First-principles data

We ran DFT (r2SCAN) on Tm-substituted polar orthorhombic HfO₂ with Tm on 12.5% of cation sites and 3.12% of the O sites vacant to compensate it (σ = 0, Hf₂₈Tm₄O₆₂ SQS (one configuration), monodomain, direction 1 = longest axis, direction 3 = +P defined from the fluorite structure) (remark: not checked against measurements) and found that its elastic stiffness constant C11 is 345 GPa, its elastic stiffness constant C22 is 387 GPa, its elastic stiffness constant C33 is 393 GPa, its elastic stiffness constant C23 is 132 GPa, its elastic stiffness constant C13 is 111 GPa and its elastic stiffness constant C12 is 142 GPa.
When polar o-Hf₀.₅Zr₀.₅O₂ with 6.25% of the cations replaced by Ti (one Hf₁₅Zr₁₅Ti₂O₆₄ quasi-random supercell as a single-domain (001) film, equibiaxial strain of -3%, Voigt axes set with 1 on the long axis and 3 on the polarization vector counted from the fluorite structure) is calculated with DFT-LDA (remark: not checked against measurements), the elastic stiffness constant C11 is 501 GPa, the elastic stiffness constant C22 is 407 GPa, the elastic stiffness constant C33 is 436 GPa, the elastic stiffness constant C23 is 170 GPa, the elastic stiffness constant C13 is 164 GPa and the elastic stiffness constant C12 is 237 GPa.